Formula  Symmetry  Functional  Result
MgCN2  P63/mmc  r2SCAN meta-GGA  average on-site harmonic force constant for magnesium 134 N/m; average on-site harmonic force constant for carbon 916 N/m; average on-site harmonic force constant for nitrogen 526 N/m
NaCa2Al2(PO4)2(OH)F4·2H2O  P21/m  r2SCAN meta-GGA  average on-site harmonic force constant for fluorine 144 N/m
Cu2ZnGeSe4  I-4  r2SCAN meta-GGA  average on-site harmonic force constant for copper 66 N/m; average on-site harmonic force constant for zinc 97 N/m; average on-site harmonic force constant for germanium 185 N/m; average on-site harmonic force constant for selenium 139 N/m
Si(SeO3)2  P2_1/c, No. 14  r2SCAN meta-GGA  average on-site harmonic force constant for silicon 454 N/m; average on-site harmonic force constant for selenium 533 N/m; average on-site harmonic force constant for oxygen 293 N/m
SrZnF4  I41/a  r2SCAN meta-GGA  average on-site harmonic force constant for strontium 141 N/m; average on-site harmonic force constant for zinc 199 N/m; average on-site harmonic force constant for fluorine 99 N/m
FeOCl  Pmmn, No. 59  r²SCAN+U+rVV10  average on-site harmonic force constant for iron 220 N/m; average on-site harmonic force constant for oxygen 201 N/m; average on-site harmonic force constant for chlorine 90 N/m
CsAl(NH2)4  P4/n  r²SCAN+rVV10  average on-site harmonic force constant for cesium 35 N/m; average on-site harmonic force constant for aluminum 412 N/m; average on-site harmonic force constant for nitrogen 609 N/m; average on-site harmonic force constant for hydrogen 261 N/m
Ti7VN8  Fm-3m, No. 225  r2SCAN meta-GGA  average on-site harmonic force constant for titanium 197 N/m; average on-site harmonic force constant for vanadium 186 N/m; average on-site harmonic force constant for nitrogen 241 N/m
CaHfN2  R-3m, No. 166  r2SCAN meta-GGA  average on-site harmonic force constant for calcium 159 N/m; average on-site harmonic force constant for hafnium 276 N/m; average on-site harmonic force constant for nitrogen 189 N/m
BaTiTeO6  P-31c  r2SCAN meta-GGA  average on-site harmonic force constant for barium 82 N/m; average on-site harmonic force constant for titanium 360 N/m; average on-site harmonic force constant for tellurium 734 N/m; average on-site harmonic force constant for oxygen 224 N/m
MgB2O4  Pbcn, No. 60  r2SCAN meta-GGA  average on-site harmonic force constant for magnesium 159 N/m; average on-site harmonic force constant for boron 653 N/m; average on-site harmonic force constant for oxygen 417 N/m
half-Heusler MgPtSb  F-43m, No. 216  r2SCAN meta-GGA  average on-site harmonic force constant for magnesium 80 N/m; average on-site harmonic force constant for platinum 112 N/m; average on-site harmonic force constant for antimony 133 N/m
Cs2CoSiO4  Cmc21  r²SCAN+U  average on-site harmonic force constant for cesium 42 N/m; average on-site harmonic force constant for cobalt 208 N/m; average on-site harmonic force constant for silicon 692 N/m; average on-site harmonic force constant for oxygen 249 N/m
Ca2Mg2GeSi  P4mm  r2SCAN meta-GGA  average on-site harmonic force constant for calcium 58 N/m; average on-site harmonic force constant for magnesium 86 N/m; average on-site harmonic force constant for germanium 83 N/m; average on-site harmonic force constant for silicon 85 N/m
C12H10Li2O6  C2/c, No. 15  r²SCAN+rVV10  average on-site harmonic force constant for lithium 78 N/m; average on-site harmonic force constant for hydrogen 245 N/m; average on-site harmonic force constant for carbon 796 N/m; average on-site harmonic force constant for oxygen 462 N/m
HfTi5N5  C2/m, No. 12  r2SCAN meta-GGA  average on-site harmonic force constant for hafnium 332 N/m; average on-site harmonic force constant for titanium 209 N/m; average on-site harmonic force constant for nitrogen 243 N/m
CaAg  Cmcm  r2SCAN meta-GGA  average on-site harmonic force constant for calcium 48 N/m; average on-site harmonic force constant for silver 49 N/m
BaZnMnSe3  Cmcm, No. 63  r²SCAN+rVV10  average on-site harmonic force constant for barium 62 N/m; average on-site harmonic force constant for zinc 101 N/m; average on-site harmonic force constant for manganese 49 N/m; average on-site harmonic force constant for selenium 91 N/m
Hg2CdSeS2  Cmc21  r²SCAN+rVV10  average on-site harmonic force constant for mercury 68 N/m; average on-site harmonic force constant for cadmium 91 N/m; average on-site harmonic force constant for selenium 114 N/m; average on-site harmonic force constant for sulfur 116 N/m
Ca6GaN5  P6_3/mcm, No. 193  r2SCAN meta-GGA  average on-site harmonic force constant for calcium 123 N/m; average on-site harmonic force constant for gallium 320 N/m; average on-site harmonic force constant for nitrogen 151 N/m
Ca3Cu2O4Cl2  I4/mmm, No. 139  r2SCAN meta-GGA  average on-site harmonic force constant for calcium 98 N/m; average on-site harmonic force constant for copper 248 N/m; average on-site harmonic force constant for oxygen 158 N/m; average on-site harmonic force constant for chlorine 54 N/m
ZnNiF4  P-1, No. 2  r²SCAN+U  average on-site harmonic force constant for zinc 181 N/m; average on-site harmonic force constant for nickel 218 N/m; average on-site harmonic force constant for fluorine 124 N/m
ScZn12  I4/mmm, No. 139  r2SCAN meta-GGA  average on-site harmonic force constant for scandium 72 N/m; average on-site harmonic force constant for zinc 88 N/m
Cd4TeSeS2  I-42m  r²SCAN+rVV10  average on-site harmonic force constant for cadmium 89 N/m; average on-site harmonic force constant for tellurium 121 N/m; average on-site harmonic force constant for selenium 122 N/m; average on-site harmonic force constant for sulfur 115 N/m